DFT results

An In atom (bonded to 6 O; to 5 O without the defect; 3.32 Å from the defect) at an O vacancy holding two H (charge 0; as two H on metals; the missing O was bonded to 3 In; nearest metals In at 2.0 Å, In at 2.1 Å, In at 2.2 Å, In at 3.3 Å and Zn at 3.3 Å) in amorphous In-Zn oxide (In:Zn = 5:1) was studied in LAK on r²SCAN geometries (remark: such values missed their lab check, which had only other elements; a learned potential made the glass), where its quadrupole coupling constant C_Q of ¹¹⁵In equals -108 MHz.

The etch step (*GeH)(*Si)2Si(OH) + H2O(g) + H2O(g) → (*Si)2Si(OH)2 + *GeH2 + H2O(g) (H2O breaking the Si-Ge dimer bond, with a second H2O as the proton's relay) on OH/H-terminated Si0.5Ge0.5(100) (OH on Si and H on Ge in each dimer, alternating sides of the row) (initial d(Si–O) = 1.66 Å, d(Si–Si) = 2.35 and 2.36 Å, d(Si–Ge) = 2.47 Å at the reacting Si, 2.47 Å bond cleaved, 1.22 nm² supercell) was studied in r²SCAN+rVV10 (remark: its k-points omit Γ, so the gap may be too wide; one random arrangement of the alloy), where its bottom of the slab's unoccupied states relative to vacuum at the end of the step, with any evolved gas removed equals -3.26 eV.